First-principles data

RS-DDH run on magnesium aluminum oxide spinel [Fd-3m, no. 227], +2.4% axial strain in the [111] direction finished: calculated band-gap energy = 8.53 eV
DFT (r2SCAN) run on rhombohedral ordered GeS0.25Se0.25Te0.5 [R3m, no. 160], -1.5% (0001) biaxial strain, out-of-plane dimension fixed finished: calculated band-gap energy = 0.24 eV
HSEsol run on tetragonal ordered WTiGe1.5Si2.5 [P4mm, no. 99] finished: calculated band-gap energy = 0.00 eV
hybrid DFT (HSE06) run on trigonal CrCdAlF6 [P312, no. 149], using the CrCdInF6 cell parameters finished: calculated band-gap energy = 4.14 eV
DFT (PBEsol) run on ZrTi2Pt3Si3 [P3m1], +1% biaxial strain in the (0001) plane finished: calculated band-gap energy = 0.94 eV
DFT (PBEsol) run on rhombohedral Be2Zn3Se4Te [R3m, no. 160], under biaxial strain of -2% in the (11-20) plane finished: calculated band-gap energy = 1.56 eV
hybrid DFT (HSE06) run on tetragonal Ti3MoCuNi [I4/mmm, no. 139] finished: calculated band-gap energy = 0.00 eV
DFT (LDA) run on Ti4RuCu [P4/mmm] finished: calculated band-gap energy = 0.00 eV
DD-RSH-CAM run on monoclinic In2Ti2O7 [C2/m, no. 12] finished: calculated band-gap energy = 6.16 eV
r²SCAN+D3(BJ)-ATM run on tetragonal Y2Ag3 [I4/mmm, no. 139], using the Sc2Ag3 cell parameters finished: calculated band-gap energy = 0.00 eV
hybrid DFT (HSE06) run on hexagonal MgZnAl [P-62m, no. 189] finished: calculated band-gap energy = 0.00 eV
hybrid DFT (HSE06) run on monoclinic Ca4Co4BCSi2 [C2/m, no. 12] finished: calculated band-gap energy = 0.00 eV